First-principles data

[a fit to the RPA's screening (on r2SCAN's bands)] rhombohedral TlAsO3 (R-3, No. 148): inverse range of the screening = 1.22 Å⁻¹
[a fit to the RPA's screening (on r2SCAN's bands)] tetragonal MgAl2Te4 (I-42m, No. 121): inverse range of the screening = 1.13 Å⁻¹
[a fit to the RPA's screening (on r2SCAN's bands)] LuOI (P4/nmm): inverse range of the screening = 1.32 Å⁻¹
[a fit to the RPA's screening (on r2SCAN's bands)] monoclinic Sr8Al12O21Te2 (Pm, No. 6): inverse range of the screening = 1.22 Å⁻¹
[a fit to the RPA's screening (on r2SCAN's bands)] orthorhombic Cs2Pb2ClF5 (Imm2, No. 44): inverse range of the screening = 1.23 Å⁻¹
[a fit to the RPA's screening (on r2SCAN's bands)] rhombohedral Ca2AsCl (R-3m, No. 166): inverse range of the screening = 1.21 Å⁻¹
[a fit to the RPA's screening (on r2SCAN's bands)] defect chalcopyrite CdGa2Te4 (I-4): inverse range of the screening = 1.15 Å⁻¹
[a fit to the RPA's screening (on r2SCAN's bands)] CaGa2I4 (Cmmm): inverse range of the screening = 1.10 Å⁻¹
[a fit to the RPA's screening (on r2SCAN's bands)] orthorhombic LiCaSb (Pnma, No. 62): inverse range of the screening = 1.16 Å⁻¹
[a fit to the RPA's screening (on r2SCAN's bands)] trigonal SrCd2As2 (P-3m1, No. 164): inverse range of the screening = 1.21 Å⁻¹
[a fit to the RPA's screening (on r2SCAN's bands)] rhombohedral NaGeH(OH) (R-3m, No. 166): inverse range of the screening = 1.08 Å⁻¹
[a fit to the RPA's screening (on r2SCAN's bands)] rhombohedral LiSmSe2 (R-3m, No. 166): inverse range of the screening = 1.20 Å⁻¹
[a fit to the RPA's screening (on r2SCAN's bands)] KInTe2 (I4/mcm): inverse range of the screening = 1.14 Å⁻¹
[a fit to the RPA's screening (on r2SCAN's bands)] monoclinic Hg2InSe3I (P21, No. 4): inverse range of the screening = 1.17 Å⁻¹
[a fit to the RPA's screening (on r2SCAN's bands)] monoclinic Al3PS3 (Pm, No. 6): inverse range of the screening = 1.23 Å⁻¹
[a fit to the RPA's screening (on r2SCAN's bands)] rhombohedral rubidium dichloroiodide (R-3m, No. 166): inverse range of the screening = 1.23 Å⁻¹